Computed values

Crystal, Space group, Functional, Computed minimum direct band gap [eV]
MgHgSi2P4, I-4, hybrid DFT (HSE06), 2.22